DFT results

Q: What does r²SCAN+rVV10//rev-vdW-DF2 give for the loss of one H atom from adsorbed CH2NH to the Ru(0001) surface, leaving CH2N* and H* (remark: not checked against measurements)?
A: The ΔEr (each adsorbed species calculated separately) is -0.77 eV.

Q: What does RPBE//rev-vdW-DF2 give for Al(CH3CH(CH2)CH3)2(ad) + IrCl(CO)3(ad) → Al(CH3CH(CH2)CH3)2Cl(ad) + Ir(CO)3(ad) on IrAl(110) (Al/Ir-terminated) (remark: this method puts whole depositions too far uphill; an adsorbate has partly split)?
A: The ΔEr (each adsorbed species calculated separately) is -0.80 eV.